| Compound | Case | Functional | Remark | Result |
|---|---|---|---|---|
| amorphous In-Ga-Zn oxide (In:Ga:Zn = 4:2:3) | O atom (bonded to 1 In, 1 Ga and 1 Zn; 2.87 Å from the defect) at an O vacancy holding two H (charge +2; as one H on metal and a hydroxyl; the missing O was bonded to 1 In, 1 Ga and 2 Zn; nearest metals Ga at 1.8 Å, Zn at 2.1 Å, In at 2.5 Å, Zn at 2.9 Å and Zn at 3.5 Å) | DFT (r2SCAN) | not checked against measurements; a learned potential made the glass; without the cell's charged background, about 0.2 eV higher per unit of positive charge; with the core hole its sign may differ | initial-state O 1s binding energy relative to the average for oxygen in the defect-free film 0.37 eV; initial-state ΔBE(O 1s) vs. the same atom without the defect 0.10 eV |
| nitrogen substituting for oxygen in amorphous gallium zinc oxide with Ga:Zn = 1:1 | O site, original bond lengths 1.80 Å (Ga), 1.85 Å (Zn), 1.96 Å (Zn) | HISS | a learned potential made the glass; not checked against measurements, and a related check on crystals missed; one site in one model | (+/-) thermodynamic transition level below the conduction band edge 1.67 eV; (+/-) thermodynamic transition level above the valence band edge 2.32 eV |
| gaseous Fe(C6H6)(dmbd) | dmbd: 2,3-dimethylbutadiene | PBE0-D3(BJ) | - | minimum Fe-C distance from the central atom to a ligand 1.996 Å; d_max(Fe-C), center to ligand 2.076 Å; IAO partial charge of the central Fe atom 0.74 e; QTAIM charge on the central Fe 0.76 e |
| aqueous cleavage of the Si-O bond of Si(OH)2-O in the ring Si(OH)2O(Si(OH)2O) (a cluster model of strained SiO2) by OH⁻ | 3 extra explicit H2O, [etchant] = 1 M, associative pathway | LC-ωPBE-D3(BJ)/SMD//B3LYP-D4 | this method missed its lab check | G(reactant complex) − G(separated reactants) at 25 °C -32.4 kJ/mol; G(TS1) − ΣG(isolated reactants) at 25 °C (Si–O bond formation and 2 H transfers) 6.7 kJ/mol; free energy ΔG of the reaction intermediate referenced to infinitely separated reactants (adduct, 25 °C) -58.7 kJ/mol; Gibbs energy of the Si–O cleavage transition state (TS2) at 25 °C measured from the reactants at infinite separation -54.1 kJ/mol; ΔG(separated reactants → product complex) at 25 °C -106.2 kJ/mol |